DFT results

monoclinic As<sub>2</sub>BaNi<sub>2</sub>(001) slab (space group C2/m), 3.9 Å thick / MACE-MPA-0 (machine-learned potential) / surface energy γ: 0.57 J/m²
FeCoPd2 (space group Pmmm), (110) surface, 8.8 Å film / PBE / mean density of states in a window of roughly ±0.2 eV centred on E<sub>F</sub>: 0.940 states/eV per atom / spin polarisation of the electronic states near the Fermi level: -72.06 % / maximum local spin moment: 3.086 μB
tetragonal Br<sub>2</sub>Cs<sub>2</sub>I<sub>4</sub>Sn (space group I4/mmm) / r2SCAN / average volume per atom: 43.3 A^3/atom
BiSbTe3 (space group P2/m), sheet, 1 layer / PBEsol+D3(BJ) (remark: doubtful: it includes the strain energy of another functional's geometry) / heat of formation: 0.00 eV per atom